DFT results

We ran r²SCAN+D3(BJ) on C2H4N2S2 (P21/c) and found that its electron effective mass m* is 1.29 m0.

When Mg2Ti2Ir2InAl (No. 115) (+1% biaxial strain in the (001) plane, other dimensions held) is calculated with r²SCAN (remark: doubtful), the electron effective mass m* is 2.14 m0.

When In4Al3P5As2 (R3m) is calculated with BLYP+D3, the electron effective mass m* is 0.10 m0.

When ZnGaAlSe3Te (No. 1) is calculated with r²SCAN, the electron effective mass m* is 0.19 m0.

We ran TASK on Sr5Bi2OTe (No. 123) and found that its electron effective mass m* is 0.29 m0.

When CdZn5STe3Se2 (No. 6) (on the lattice of MgZn5STe3Se2) is calculated with LDA, the electron effective mass m* is 0.08 m0.

When NiSeO3 (No. 62) (-3% biaxial strain in the (001) plane) is calculated with r²SCAN (remark: not the ground state; doubtful), the electron effective mass m* is 2.26 m0.

We ran TASK on post-aragonite CaCO3 (Pmmn) (remark: doubtful) and found that its electron effective mass m* is 2.25 m0.

We ran PBEsol+SOC on MgPo (No. 216) and found that its electron effective mass m* is 0.04 m0.

When Sr3Ta2O8 (No. 166) (+2% uniaxial strain along [1-100]) is calculated with r²SCAN (remark: doubtful: the cells may differ in a second way, such as a distortion that only some of them made, so their differences needn't come from the stated change), the electron effective mass m* is 0.44 m0.

When AgC2N3 (No. 63) (+2% uniaxial strain along [001]) is calculated with TASK, the electron effective mass m* is 0.46 m0.

When tetragonal SrHfO3 (-0.75% uniaxial strain along [110]) is calculated with LDA, the electron effective mass m* is 0.61 m0.

We ran HSE on BaMg2Si2O7 (No. 15) and found that its electron effective mass m* is 0.42 m0.

We ran SOGGA11 on C10H12P2O4 (No. 2) (at 0.5 GPa) and found that its electron effective mass m* is 2.20 m0.

When PbBiAsO5 (No. 2) is calculated with GGA-PBEsol, the electron effective mass m* is 0.60 m0.

We ran GGA-PBEsol on CuAgSbO3 (Pc) (at 5 GPa) and found that its electron effective mass m* is 1.79 m0.